{"compound": "Mo in place of one Zr atom 4.6 Å below the Si-terminated ZrSi2(021) surface", "system": "axes c < a < b", "method": "BEEF-vdW on rescaled rev-vdW-DF2 geometries", "remark": "the same calculation in rev-vdW-DF2 missed its lab check on pure metals", "reaction energy ΔE for host + Mo(s) → Mo-substituted host + Zr(s) [eV]": 1.75}
{"compound": "single Ti-for-Mo substitution 1.1 Å under the terminating Si plane of tetragonal MoSi2(112)", "method": "BEEF-vdW on rescaled rev-vdW-DF2 geometries", "remark": "the same calculation in rev-vdW-DF2 missed its lab check on pure metals", "reaction energy ΔE for host + Ti(s) → Ti-substituted host + Mo(s) [eV]": 0.02, "segregation energy ΔE_seg referenced to a like site 5.0 Å beneath the surface (negative values favour this site) [eV]": -0.43}
{"compound": "I in place of one Si atom 0.3 Å below the Si-terminated C49-TiSi2(021) surface", "system": "axes a < c < b, I relaxes off the site", "method": "RPBE on rescaled rev-vdW-DF2 geometries", "remark": "the same calculation in rev-vdW-DF2 missed its lab check on pure metals; the real surface would probably be partly covered by its own adatoms", "substitution energy ΔE_sub (I source: HI gas minus 0.5 H2, Si sink: solid Si) [eV]": -0.65, "segregation energy ΔE_seg referenced to a like site 5.1 Å beneath the surface (negative values favour this site) [eV]": -4.34}
{"compound": "Ge in place of one Al atom 2.2 Å below the Al/Rh-terminated RhAl(110) surface", "method": "r2SCAN+rVV10 on rescaled rev-vdW-DF2 geometries", "remark": "the same calculation in rev-vdW-DF2 missed its lab check on pure metals", "reaction energy ΔE for host + Ge(s) → Ge-substituted host + Al(s) [eV]": 1.35, "segregation energy ΔE_seg referenced to a like site 4.3 Å beneath the surface (negative values favour this site) [eV]": -0.30}
{"compound": "F substituting for one Ta atom at a depth of 4.2 Å in Si-terminated TaSi2(10-12)", "system": "F displaced from the lattice site after relaxation", "method": "r2SCAN+rVV10 on rescaled rev-vdW-DF2 geometries", "remark": "the same calculation in rev-vdW-DF2 missed its lab check on pure metals", "substitution energy ΔE_sub (F source: HF gas minus 0.5 H2, Ta sink: solid Ta) [eV]": 4.53}
{"compound": "single Cu dopant replacing a host atom 4.4 Å under the Ir(111) surface", "method": "RPBE on rescaled rev-vdW-DF2 geometries", "remark": "the same calculation in rev-vdW-DF2 missed its lab check on pure metals", "reaction energy ΔE for host + Cu(s) → Cu-substituted host + Ir(s) [eV]": 0.60}
{"compound": "single Ti dopant replacing a host atom 2.3 Å under the Pd(111) surface", "method": "BEEF-vdW on rescaled rev-vdW-DF2 geometries", "remark": "the same calculation in rev-vdW-DF2 missed its lab check on pure metals", "reaction energy ΔE for host + Ti(s) → Ti-substituted host + Pd(s) [eV]": -3.37, "segregation energy ΔE_seg referenced to a like site 4.5 Å beneath the surface (negative values favour this site) [eV]": -0.22}
{"compound": "Ru_Al in Al3Sc(111) (top surface layer, Al/Sc-terminated)", "system": "Ru displaced from the lattice site after relaxation", "method": "BEEF-vdW on rescaled rev-vdW-DF2 geometries", "remark": "the same calculation in rev-vdW-DF2 missed its lab check on pure metals", "reaction energy ΔE for host + Ru(s) → Ru-substituted host + Al(s) [eV]": 0.20, "segregation energy ΔE_seg referenced to a like site 4.9 Å beneath the surface (negative values favour this site) [eV]": 0.38}
{"compound": "one S solute atom at a top-plane substitutional site of the Ru(10-15) stepped surface", "method": "RPBE on rescaled rev-vdW-DF2 geometries", "remark": "the same calculation in rev-vdW-DF2 missed its lab check on pure metals", "energy to replace one ruthenium atom with sulfur, using gaseous H2S minus H2 as the source and solid ruthenium as the sink [eV]": -1.48, "segregation energy ΔE_seg referenced to a like site 3.9 Å beneath the surface (negative values favour this site) [eV]": -3.74}
{"compound": "C substituting for one Si atom at a depth of 0.3 Å in Ni/Si-terminated NiSi(111)", "system": "unit cell with b < a < c", "method": "BEEF-vdW on rescaled rev-vdW-DF2 geometries", "remark": "the same calculation in rev-vdW-DF2 missed its lab check on pure metals", "substitutional incorporation energy (C supplied by gaseous CH4 minus 2 H2, displaced Si going to crystalline Si) [eV]": 3.66, "segregation energy ΔE_seg referenced to a like site 4.9 Å beneath the surface (negative values favour this site) [eV]": -0.74}
{"compound": "P in place of one Mo atom 4.1 Å below the Si-terminated Mo3Si(110) surface", "method": "r2SCAN+rVV10 on rescaled rev-vdW-DF2 geometries", "remark": "the same calculation in rev-vdW-DF2 missed its lab check on pure metals", "substitutional impurity formation energy (μ_P set by gaseous PH3 minus 3/2 H2, μ_Mo by bulk solid Mo) [eV]": 1.00}
{"compound": "bromine incorporated at one Si lattice site 0.5 Å beneath the Si-terminated (112) surface of WSi2 (tetragonal)", "system": "Br displaced from the lattice site after relaxation", "method": "r2SCAN+rVV10 on rescaled rev-vdW-DF2 geometries", "remark": "the same calculation in rev-vdW-DF2 missed its lab check on pure metals", "substitution energy ΔE_sub (Br source: HBr gas minus 0.5 H2, Si sink: solid Si) [eV]": -0.61, "segregation energy ΔE_seg referenced to a like site 4.4 Å beneath the surface (negative values favour this site) [eV]": -5.05}
{"compound": "Al substituting for one Ti atom at a depth of 0.2 Å in Si/Ti-terminated Ti5Si3(0001)", "method": "BEEF-vdW on rescaled rev-vdW-DF2 geometries", "remark": "the same calculation in rev-vdW-DF2 missed its lab check on pure metals", "reaction energy ΔE for host + Al(s) → Al-substituted host + Ti(s) [eV]": 0.16}
{"compound": "substitutional Ge on one Si site 3.1 Å below the Si-terminated PtSi(011) surface", "system": "unit cell with b < a < c", "method": "RPBE on rescaled rev-vdW-DF2 geometries", "remark": "the same calculation in rev-vdW-DF2 missed its lab check on pure metals", "reaction energy ΔE for host + Ge(s) → Ge-substituted host + Si(s) [eV]": 0.58, "segregation energy ΔE_seg referenced to a like site 5.1 Å beneath the surface (negative values favour this site) [eV]": 0.09}
{"compound": "P in place of one Cu atom 1.8 Å below the Cu(100) surface", "method": "r2SCAN+rVV10 on rescaled rev-vdW-DF2 geometries", "remark": "the same calculation in rev-vdW-DF2 missed its lab check on pure metals", "substitutional impurity formation energy (μ_P set by gaseous PH3 minus 3/2 H2, μ_Cu by bulk solid Cu) [eV]": 0.05, "segregation energy ΔE_seg referenced to a like site 5.4 Å beneath the surface (negative values favour this site) [eV]": 0.16}
{"compound": "one oxygen atom incorporated in delta-phase Ni2Si at the nickel lattice site 4.4 Å below the (100) surface terminated by nickel", "system": "indexed with b < a < c, O off-site after relaxation", "method": "rev-vdW-DF2", "remark": "this method missed its lab check on pure metals; the clean slab may be magnetic", "substitution energy E_sub with μ_O = E(H2O) − E(H2) in the gas phase and μ_Ni from FM bulk Ni [eV]": 2.46}
{"compound": "Pt_Al in NiAl(110) (top surface layer, Al/Ni-terminated)", "method": "rev-vdW-DF2", "remark": "this method missed its lab check on pure metals", "reaction energy ΔE for host + Pt(s) → Pt-substituted host + Al(s) [eV]": 0.82, "segregation energy ΔE_seg referenced to a like site 4.2 Å beneath the surface (negative values favour this site) [eV]": 0.20}
{"compound": "substitutional Ru on the Ta site in amorphous Ta50N32O18", "system": "avg. over sites", "method": "DFT-r2SCAN", "remark": "not checked against measurements; a learned potential made the glass", "energy of substitution with Ru and Ta chemical potentials taken from the bulk elements [eV]": 1.06}
{"compound": "F in place of one Rh atom in the top plane of the stepped Rh(211) surface", "system": "F relaxes off the site", "method": "BEEF-vdW on rescaled rev-vdW-DF2 geometries", "remark": "the same calculation in rev-vdW-DF2 missed its lab check on pure metals", "substitution energy ΔE_sub (F source: HF gas minus 0.5 H2, Rh sink: solid Rh) [eV]": -0.02, "segregation energy ΔE_seg referenced to a like site 4.5 Å beneath the surface (negative values favour this site) [eV]": -3.52}
{"compound": "C in place of one Al atom 5.5 Å below the Al-terminated γ-TiAl(110) surface", "system": "indices of the four-atom cell, C relaxes off the site", "method": "BEEF-vdW on rescaled rev-vdW-DF2 geometries", "remark": "the same calculation in rev-vdW-DF2 missed its lab check on pure metals", "substitutional incorporation energy (C supplied by gaseous CH4 minus 2 H2, displaced Al going to crystalline Al) [eV]": 3.34}
{"compound": "substitutional Al at a top-layer Si site of the Si-terminated IrSi(011) surface", "system": "unit cell with b < a < c", "method": "r2SCAN+rVV10 on rescaled rev-vdW-DF2 geometries", "remark": "the same calculation in rev-vdW-DF2 missed its lab check on pure metals", "reaction energy ΔE for host + Al(s) → Al-substituted host + Si(s) [eV]": 0.01, "segregation energy ΔE_seg referenced to a like site 4.5 Å beneath the surface (negative values favour this site) [eV]": -0.30}
{"compound": "B in place of one Si atom in the top plane of the Si-terminated NbSi2(10-12) surface", "system": "B relaxes off the site", "method": "RPBE on rescaled rev-vdW-DF2 geometries", "remark": "the same calculation in rev-vdW-DF2 missed its lab check on pure metals", "substitutional impurity formation energy (μ_B set by gaseous BH3 minus 3/2 H2, μ_Si by bulk solid Si) [eV]": 0.31, "segregation energy ΔE_seg referenced to a like site 4.1 Å beneath the surface (negative values favour this site) [eV]": -0.54}
{"compound": "single F dopant replacing a host atom 2.5 Å under the Mo(111) surface", "system": "F displaced from the lattice site after relaxation", "method": "BEEF-vdW on rescaled rev-vdW-DF2 geometries", "remark": "the same calculation in rev-vdW-DF2 missed its lab check on pure metals; a host atom moved far off its site; metastable, as a structure with a displaced host atom lies over 1 eV lower", "substitution energy ΔE_sub (F source: HF gas minus 0.5 H2, Mo sink: solid Mo) [eV]": 3.64, "segregation energy ΔE_seg referenced to a like site 5.2 Å beneath the surface (negative values favour this site) [eV]": -0.29}
{"compound": "Br substituting for one Co atom at a depth of 3.0 Å in Co/Si-terminated CoSi(100)", "method": "rev-vdW-DF2", "remark": "this method missed its lab check on pure metals; the clean slab may be magnetic; metastable, as a structure with a displaced host atom lies over 1 eV lower", "formation energy of substitutional Br on the Co site, with μ_Br from gas-phase HBr − ½ H2 and μ_Co from ferromagnetic bulk Co [eV]": 5.86}